[r²SCAN+rVV10] WSeBr4 in P-1: formation enthalpy = -0.5 eV/atom
[r²SCAN+rVV10] Y2GeTe4 in R-3m: formation enthalpy = -1.1 eV/atom
[HSEsol] CdAlGeN3 in Cc: formation enthalpy = -0.6 eV/atom
[r²SCAN] Cu3P in P-3m1: formation enthalpy = 0.0 eV/atom [experiment: Cu3P (P63cm): formation enthalpy = -36.2 kcal/mol (298 K)]
[r²SCAN+D4] C3NCl in P2_1/m: formation enthalpy = 0.7 eV/atom
[r²SCAN+rVV10] Na2Hg(OH)2 in I4/mmm: formation enthalpy = -1.2 eV/atom
[r²SCAN] Ti2Ag in I4/mmm: formation enthalpy = 0.0 eV/atom
[r²SCAN+U] RbCoO2 in Pnma: formation enthalpy = -1.4 eV/atom